Computed values

HSE06 predicts that Mo incorporated on the Al sublattice in w-AlN (charge +1, spin 1, about C3v symmetry, nucleus: N with 3 Al at 1.90 to 1.92 Å and 1 Mo at 1.96 Å, 1.96 Å from the atom with the most spin, mean of 3 alike) has a ¹⁴N Fermi contact hyperfine constant of -1.84 MHz, a nitrogen-14 anisotropic hyperfine parameter (A∥ − a)/2 of 1.31 MHz, a ¹⁴N nuclear quadrupole coupling constant of -0.48 MHz, a η_Q of 0.53, a N↑ − N↓ in the atom's Voronoi cell of 0.069 electrons and a local s-channel spin population (PAW-sphere projection) of -0.001 electrons.
DD-PBE0 on HSE06 geometries predicts that antisite B on the N sublattice in hexagonal BN (at the measured lattice, charge +1, spin 1/2, about C1 symmetry, nucleus: N with 3 B at 1.44 to 1.47 Å, 2.56 Å from the atom with the most spin) (remark: the state is in doubt) has a ¹⁴N Fermi contact hyperfine constant of 14.6 MHz, a nitrogen-14 anisotropic hyperfine parameter (A∥ − a)/2 of 3.53 MHz, a ¹⁴N nuclear quadrupole coupling constant of -0.34 MHz and a N↑ − N↓ in the atom's Voronoi cell of 0.056 electrons.
PBEsol on HSE06 geometries predicts that a complex of Hf incorporated on the Si sublattice and P incorporated on the Si sublattice in β-Si3N4 in #176 (charge 0, spin 1/2, about C1 symmetry, nucleus: N with 3 Si at 1.73 to 1.76 Å, 3.17 Å from the atom with the most spin) (remark: this charge is never the stable one) has a ¹⁴N Fermi contact hyperfine constant of 36.4 MHz, a nitrogen-14 anisotropic hyperfine parameter (A∥ − a)/2 of 2.09 MHz, a ¹⁴N nuclear quadrupole coupling constant of -1.92 MHz and a N↑ − N↓ in the atom's Voronoi cell of 0.069 electrons.
DD-PBE0 on HSE06 geometries predicts that Ca incorporated on the Ga sublattice in hexagonal GaN (charge 0, spin 1/2, about Cs symmetry, nucleus: N with 4 Ga at 1.93 to 1.96 Å, 2.89 Å from the atom with the most spin, mean of 2 alike) has a ¹⁴N Fermi contact hyperfine constant of 3.36 MHz, a nitrogen-14 anisotropic hyperfine parameter (A∥ − a)/2 of 3.61 MHz, a ¹⁴N nuclear quadrupole coupling constant of 0.30 MHz and a N↑ − N↓ in the atom's Voronoi cell of 0.064 electrons.